Formula  Method  Remark  Result
Be on CdTe(110)  DFT (r2SCAN)  -  interface energy 1.77 J m-2
Fm-3m ScN(100)/P63/mmc CuScO2(10-10)  r2SCAN+rVV10  -  work of interfacial separation 1.28 J m-2; shortest interatomic distance across the interface 2.01 Å; interface dipole (ID) -0.915 eV
R-3m Ba2NF(10-14)/P63/mmc WSe2(0001)  r2SCAN+rVV10  -  work of interfacial separation 0.547 J m-2; shortest interatomic distance across the interface 3.38 Å; interface dipole (ID) -1.75 eV
F-43m BN(100)/Pmc21 InGaN2(100) [wurtzite (11-20)]  r2SCAN+rVV10  -  work of interfacial separation 2.56 J m-2; shortest interatomic distance across the interface 1.44 Å; interface dipole (ID) 0.695 eV
P3221 SiO2(10-10) with a R-3m KBiS2(10-14) overlayer  r2SCAN+rVV10 with HSE06 band edges  -  Ev(KBiS2) - Ev(SiO2) 2.25 eV; Ec(KBiS2) - Ec(SiO2) -3.92 eV
Er3Si5 on top of Cd2SeTe(001)  r2SCAN with HSE06 band edges  this method failed a lab check: a barrier's change between two contacts on one III–V crystal; this method failed a lab check: a barrier's change between two nitrides or other such compounds on Si or Ge; 4f levels left out  n-type SBH -0.473 eV; p-type SBH 1.57 eV
P-3m1 SrMg2N2(0001)/F-43m GaAs(110)  r2SCAN+rVV10  -  work of interfacial separation 0.654 J m-2; shortest interatomic distance across the interface 1.89 Å; interface dipole (ID) -1.05 eV
P-3m1 Sc2C(01-11)/C2/c Y2SiO5(10-1) contact  r2SCAN+rVV10 with HSE06 band edges  this method failed a lab check: a barrier's change between two metals on one substrate  n-type SBH 1.32 eV; p-type SBH 5.24 eV
F-43m InP(100) with a P63mc KSnAs(10-10) overlayer  r2SCAN+rVV10 with HSE06 band edges  -  Ev(KSnAs) - Ev(InP) 1.38 eV; Ec(KSnAs) - Ec(InP) 0.860 eV
Fm-3m CaF2(110)/P63mc GaN(11-20), fit 3  r2SCAN+rVV10  -  work of interfacial separation 0.832 J m-2; shortest interatomic distance across the interface 1.90 Å; interface dipole (ID) -2.17 eV
I-42d CuGaS2(101) with a Pmc21 InGaN2(100) [wurtzite (11-20)] overlayer  r2SCAN+rVV10 with HSE06 band edges  -  Ev(InGaN2) - Ev(CuGaS2) 0.129 eV; Ec(InGaN2) - Ec(CuGaS2) -0.460 eV
P4/mmm SrNb4O6(001)/I4/mmm TiAl3(001)  r2SCAN+rVV10  -  work of interfacial separation 1.84 J m-2; shortest interatomic distance across the interface 1.99 Å; work function of SrNb4O6 minus that of TiAl3 -1.14 eV
Fd-3m LuIr2(110)/Pnma YAlO3(001) contact  r2SCAN+rVV10 with HSE06 band edges  this method failed a lab check: a barrier's change between two metals on one substrate  n-type SBH 3.43 eV; p-type SBH 3.93 eV
Fm-3m NaF(100) with a Fm-3m PbSe(100) overlayer  r2SCAN+rVV10 with HSE06 band edges  -  Ev(PbSe) - Ev(NaF) 4.36 eV; Ec(PbSe) - Ec(NaF) -4.17 eV
I4/mcm AgAuF4(112)/R-3m KLuS2(0001)  r2SCAN+rVV10  -  work of interfacial separation 0.653 J m-2; shortest interatomic distance across the interface 2.57 Å; interface dipole (ID) 4.55 eV
P-3m1 ZrSe2(0001) on P42/mnm TiO2(110)  r2SCAN+rVV10 with HSE06 band edges  -  Ev(ZrSe2) - Ev(TiO2) 2.19 eV; Ec(ZrSe2) - Ec(TiO2) -0.341 eV
Pmc21 ScAlN2(100) [wurtzite (11-20)] with a Fdd2 Sr3As4(010) overlayer  r2SCAN+rVV10 with HSE06 band edges  -  Ev(Sr3As4) - Ev(ScAlN2) 2.29 eV; Ec(Sr3As4) - Ec(ScAlN2) -0.794 eV
Tc3Ti/a-ZrO2 stack  DFT (r2SCAN)  a learned potential made the glass; this method failed a lab check: effective work function on HfO₂  EWF 4.08 eV
P63/mmc TiSe(10-10) on Pnma IrSi(011)  r2SCAN+rVV10  -  work of interfacial separation 2.05 J m-2; shortest interatomic distance across the interface 2.49 Å; work function of TiSe minus that of IrSi -0.986 eV
Pa-3 MgTe2(110) with a P-3m1 SnSe2(0001) overlayer  r2SCAN+rVV10 with HSE06 band edges  -  Ev(SnSe2) - Ev(MgTe2) -0.579 eV; Ec(SnSe2) - Ec(MgTe2) -1.05 eV
Cmcm TiSi2(010) on R-3c Fe2O3(10-11)  r2SCAN+rVV10  this method failed a lab check: work of separation  work of interfacial separation 2.71 J m-2
Fd-3m Si(100) with a R-3m RbHoSe2(10-11) overlayer, fit 2  r2SCAN+rVV10 with HSE06 band edges  4f levels left out  Ev(RbHoSe2) - Ev(Si) -1.10 eV; Ec(RbHoSe2) - Ec(Si) 0.345 eV
Cmc21 K2S3(010) on Fm-3m MgS(100)  r2SCAN+rVV10  -  work of interfacial separation 0.519 J m-2; shortest interatomic distance across the interface 2.75 Å; interface dipole (ID) -2.06 eV
F-43m BeSe(110) with a P63/mmc WSe2(0001) overlayer  r2SCAN+rVV10 with HSE06 band edges  -  Ev(WSe2) - Ev(BeSe) 1.33 eV; Ec(WSe2) - Ec(BeSe) -0.591 eV